{"compound": "F5NaNb", "space_group": "C2/c", "method": "r²SCAN shifted to the HSE06 gap", "refractive index extrapolated to infinite wavelength": 1.52, "electronic dielectric constant": 2.31, "index of refraction n for 589 nm light": 1.80, "zero-frequency electronic birefringence Δn(0)": 0.115, "Δn(589 nm)": 0.794, "energy at which direct absorption first reaches 1 per micrometre [eV]": 2.17}
{"compound": "F7O5V4", "space_group": "P1", "method": "r²SCAN+U shifted to the HSE06 gap", "refractive index extrapolated to infinite wavelength": 1.97, "electronic dielectric constant": 3.86, "index of refraction n for 589 nm light": 2.06, "zero-frequency electronic birefringence Δn(0)": 0.234, "Δn(589 nm)": 0.256, "Vd": 12}
{"compound": "Ba2O8Zr3", "space_group": "C2/m", "method": "r²SCAN shifted to the HSE06 gap", "refractive index extrapolated to infinite wavelength": 1.90, "electronic dielectric constant": 3.63, "index of refraction n for 589 nm light": 1.94, "zero-frequency electronic birefringence Δn(0)": 0.068, "Δn(589 nm)": 0.074, "Vd": 40}
{"compound": "K6V3Cl14", "space_group": "P3", "method": "r²SCAN+U+rVV10 shifted to the HSE06 gap", "refractive index extrapolated to infinite wavelength": 1.70, "electronic dielectric constant": 2.88, "index of refraction n for 589 nm light": 1.70, "zero-frequency electronic birefringence Δn(0)": 0.020, "Δn(589 nm)": 0.001, "energy at which direct absorption first reaches 1 per micrometre [eV]": 1.40}
{"compound": "F12NiRh2", "space_group": "P-1", "method": "r²SCAN+U+rVV10 shifted to the HSE06 gap", "refractive index extrapolated to infinite wavelength": 2.06, "electronic dielectric constant": 4.26, "index of refraction n for 589 nm light": 2.09, "zero-frequency electronic birefringence Δn(0)": 0.085, "Δn(589 nm)": 0.656, "energy at which direct absorption first reaches 1 per micrometre [eV]": 1.99}
{"compound": "Na3NpF7", "space_group": "Cm", "method": "r²SCAN shifted to the HSE06 gap", "refractive index extrapolated to infinite wavelength": 1.42, "electronic dielectric constant": 2.03, "index of refraction n for 589 nm light": 1.43, "zero-frequency electronic birefringence Δn(0)": 0.019, "Δn(589 nm)": 0.021, "Vd": 74}
{"compound": "AsCdPSi", "space_group": "I212121", "method": "r²SCAN shifted to the HSE06 gap", "refractive index extrapolated to infinite wavelength": 3.14, "electronic dielectric constant": 9.87, "index of refraction n for 589 nm light": 3.63, "zero-frequency electronic birefringence Δn(0)": 0.031, "Δn(589 nm)": 0.039, "energy at which direct absorption first reaches 1 per micrometre [eV]": 2.36}
{"compound": "Br5K2NORu", "space_group": "Pnma", "method": "r²SCAN+rVV10 shifted to the HSE06 gap", "refractive index extrapolated to infinite wavelength": 1.99, "electronic dielectric constant": 3.97, "index of refraction n for 589 nm light": 2.08, "zero-frequency electronic birefringence Δn(0)": 0.118, "Δn(589 nm)": 0.144, "Vd": 14}
{"compound": "Cl4LuNa", "space_group": "Pbcn", "method": "r²SCAN+rVV10 shifted to the HSE06 gap", "refractive index extrapolated to infinite wavelength": 1.71, "electronic dielectric constant": 2.93, "index of refraction n for 589 nm light": 1.73, "zero-frequency electronic birefringence Δn(0)": 0.015, "Δn(589 nm)": 0.017, "Vd": 44}
{"compound": "Cs3LaBi2S6", "space_group": "C2/m", "method": "r²SCAN+rVV10 shifted to the HSE06 gap", "refractive index extrapolated to infinite wavelength": 2.51, "electronic dielectric constant": 6.31, "index of refraction n for 589 nm light": 2.72, "zero-frequency electronic birefringence Δn(0)": 0.159, "Δn(589 nm)": 0.222, "Vd": 9.1}
{"compound": "AuLaSe3Sr", "space_group": "Cmcm", "method": "r²SCAN+rVV10 shifted to the HSE06 gap", "refractive index extrapolated to infinite wavelength": 2.69, "electronic dielectric constant": 7.26, "index of refraction n for 589 nm light": 3.04, "zero-frequency electronic birefringence Δn(0)": 0.018, "Δn(589 nm)": 0.071, "energy at which direct absorption first reaches 1 per micrometre [eV]": 2.16}
{"compound": "AsCsCuNa", "space_group": "P21/m", "method": "r²SCAN+rVV10 shifted to the HSE06 gap", "refractive index extrapolated to infinite wavelength": 2.60, "electronic dielectric constant": 6.74, "index of refraction n for 589 nm light": 2.99, "zero-frequency electronic birefringence Δn(0)": 0.531, "Δn(589 nm)": 0.636, "energy at which direct absorption first reaches 1 per micrometre [eV]": 1.69}
{"compound": "AgBiCo2F8", "space_group": "Cmmm", "method": "r²SCAN+U shifted to the HSE06 gap", "refractive index extrapolated to infinite wavelength": 1.66, "electronic dielectric constant": 2.76, "index of refraction n for 589 nm light": 1.69, "zero-frequency electronic birefringence Δn(0)": 0.051, "Δn(589 nm)": 0.058, "Vd": 33}
{"compound": "HoSe4U", "space_group": "C2/m", "method": "r²SCAN+rVV10 shifted to the HSE06 gap", "refractive index extrapolated to infinite wavelength": 2.72, "electronic dielectric constant": 7.40, "index of refraction n for 589 nm light": 3.39, "zero-frequency electronic birefringence Δn(0)": 0.370, "Δn(589 nm)": 0.752, "energy at which direct absorption first reaches 1 per micrometre [eV]": 1.84}
{"compound": "BaCuSbSe3", "space_group": "Pbam", "method": "r²SCAN+rVV10 shifted to the HSE06 gap", "refractive index extrapolated to infinite wavelength": 2.72, "electronic dielectric constant": 7.40, "index of refraction n for 589 nm light": 3.23, "zero-frequency electronic birefringence Δn(0)": 0.009, "Δn(589 nm)": 0.036, "energy at which direct absorption first reaches 1 per micrometre [eV]": 1.93}
{"compound": "RbSe5Tl", "space_group": "Cm", "method": "r²SCAN+rVV10 shifted to the HSE06 gap", "refractive index extrapolated to infinite wavelength": 3.28, "electronic dielectric constant": 10.8, "index of refraction n for 589 nm light": 4.16, "zero-frequency electronic birefringence Δn(0)": 0.473, "Δn(589 nm)": 1.626, "energy at which direct absorption first reaches 1 per micrometre [eV]": 1.46}
{"compound": "cubic CsFeO2", "method": "r²SCAN+U shifted to the HSE06 gap", "refractive index extrapolated to infinite wavelength": 1.87, "electronic dielectric constant": 3.49, "index of refraction n for 589 nm light": 1.92, "Vd": 24, "energy at which direct absorption first reaches 1 per micrometre [eV]": 5.07, "calculated offset of the absorption onset above the band gap [eV]": 0.09}
{"compound": "BiHf2InPt2", "space_group": "I-42d", "method": "r²SCAN shifted to the HSE06 gap", "refractive index extrapolated to infinite wavelength": 4.14, "electronic dielectric constant": 17.1, "index of refraction n for 589 nm light": 5.46, "zero-frequency electronic birefringence Δn(0)": 0.033, "Δn(589 nm)": 0.274, "energy at which direct absorption first reaches 1 per micrometre [eV]": 1.50}
{"compound": "HgMoO4", "space_group": "C2/c", "method": "r²SCAN shifted to the HSE06 gap", "refractive index extrapolated to infinite wavelength": 2.26, "electronic dielectric constant": 5.09, "index of refraction n for 589 nm light": 2.34, "zero-frequency electronic birefringence Δn(0)": 0.278, "Δn(589 nm)": 0.320, "Vd": 20}
{"compound": "RaZn(CO3)F2", "space_group": "P63/m", "method": "r²SCAN shifted to the HSE06 gap", "refractive index extrapolated to infinite wavelength": 1.65, "electronic dielectric constant": 2.73, "index of refraction n for 589 nm light": 1.66, "zero-frequency electronic birefringence Δn(0)": 0.091, "Δn(589 nm)": 0.096, "Vd": 76}
{"compound": "CsTlZnF4", "space_group": "P21/m", "method": "r²SCAN shifted to the HSE06 gap", "refractive index extrapolated to infinite wavelength": 1.66, "electronic dielectric constant": 2.75, "index of refraction n for 589 nm light": 1.69, "zero-frequency electronic birefringence Δn(0)": 0.037, "Δn(589 nm)": 0.050, "Vd": 31}
{"compound": "CoAsS", "space_group": "Pca21", "method": "r²SCAN shifted to the HSE06 gap", "refractive index extrapolated to infinite wavelength": 3.95, "electronic dielectric constant": 15.6, "index of refraction n for 589 nm light": 5.01, "zero-frequency electronic birefringence Δn(0)": 0.010, "Δn(589 nm)": 0.078, "energy at which direct absorption first reaches 1 per micrometre [eV]": 2.13}
{"compound": "BiLaO2Te", "space_group": "I4mm", "method": "r²SCAN shifted to the HSE06 gap", "refractive index extrapolated to infinite wavelength": 2.97, "electronic dielectric constant": 8.82, "index of refraction n for 589 nm light": 3.57, "zero-frequency electronic birefringence Δn(0)": 0.274, "Δn(589 nm)": 0.635, "energy at which direct absorption first reaches 1 per micrometre [eV]": 1.79}
{"compound": "CsS2Tm", "space_group": "P63/mmc", "method": "r²SCAN+rVV10 shifted to the HSE06 gap", "refractive index extrapolated to infinite wavelength": 2.18, "electronic dielectric constant": 4.73, "index of refraction n for 589 nm light": 2.27, "zero-frequency electronic birefringence Δn(0)": 0.041, "Δn(589 nm)": 0.050, "Vd": 17}